First-principles data

crystal; space group; case; theory; remark; result
rutile germanium dioxide; P4_2/mnm; As–vacancy defect pair (As_Ge–V_O), charge -1, atom: Ge with 5 O at 1.91 to 1.96 Å, 1.8 Å from the defect; PBEsol ΔSCF on r2SCAN geometries; such values missed their lab check; core-level Ge 2p binding-energy shift (relative to the perfect crystal) -1.19 eV
bixbyite yttrium oxide; -; Ge–Hf defect pair (Ge_Y–Hf_Y), charge 0, on the Y site with 6 O at 2.28 Å and the Y site with 6 O at 2.25 to 2.33 Å, atom: Ge with 3 O at 2.00 to 2.05 Å, part of the defect; PBEsol ΔSCF on r2SCAN geometries; such values missed their lab check; core-level Ge 2p binding-energy shift (relative to Ge on Y's site at charge +1) -1.43 eV
pseudomorphic Si0.5Ge0.5 on Si(001); -; "Ge atom (bonded to 3 Si at 2.42 to 2.49 Å; 2.0 Å from the defect's centre; 0.8 Å into the Si0.5Ge0.5 from the interface) at a Si vacancy (charge -1; spin moment 1 μB; 2.1 Å into the Si0.5Ge0.5 from the interface) in a stack"; r2SCAN ΔSCF on HSE06 geometries; "atoms' shifts narrowly missed their lab check; one small model of the interface; the mean of any spin-split line"; core-level Ge 2p binding-energy shift (relative to the same atom without the defect) -0.92 eV
alpha-germanium; -; substitutional Au impurity (Au_Ge), at the measured lattice, charge -1, atom: Ge with 3 Ge at 2.41 to 2.47 Å and 1 Au at 2.45 Å, 2.5 Å from the defect; PBEsol ΔSCF on r2SCAN geometries; "such values missed their lab check; the ground state's spin is unsure; one k-point can split like atoms by about 0.3 eV; less sure, as charge may have moved towards the hole"; core-level Ge 2p binding-energy shift (relative to the perfect crystal) -0.41 eV
GeO2 on Ge(001); -; "Ge atom (bonded to 2 O at 1.77 to 1.78 Å and 2 Ge at 2.44 to 2.46 Å; 0.6 Å into the amorphous GeO2 from the interface) in a stack"; PBEsol ΔSCF on HSE06 geometries; "atoms' shifts narrowly missed their lab check; one small model of the interface; includes this model's interface dipole"; "core-level Ge 2p binding-energy shift (relative to the mean line inside the Ge) 0.82 eV; initial-state part of the Ge 2p shift (relative to the mean line inside the Ge) 0.13 eV; final-state (screening) part of the Ge 2p shift (relative to the mean line inside the Ge) 0.69 eV"